Al6PAs2Sb3 in P3m1 (-1.5% biaxial strain in the (0001) plane) was studied in PBEsol (remark: without LO-TO splitting), where its highest zone-center phonon frequency equals 420 cm⁻¹.
RhLiF4 in Cmmm, #65 was studied in HSE06, where its computed smallest direct gap equals 3.943 eV.